crystal	symmetry	system	theory	result
calcium nickel silicide (CaNi4Si4)	I4/m, no. 87	-	r²SCAN	absorption of a small sphere in water (400 to 700 nm) 12 μm²/μm³; absorption of a small sphere in water (700 to 1350 nm) 2.8 μm²/μm³
Y5CS4	I4/mmm, no. 139	-	r²SCAN	mean interband ε2 from 800 to 2500 nm 12
yttrium nickel ruthenium carbide (YNiRu2C)	P4/mmm, no. 123	-	r²SCAN	magnetisation 0.18 T; spin polarisation at Fermi level -56 %
Mg-Ni-Ir-Ga compound MgNiIr4Ga2	P4/mmm, no. 123	193Ir Mössbauer spectrum	r²SCAN	isomer shift against Ir metal (Ir) -0.83 mm/s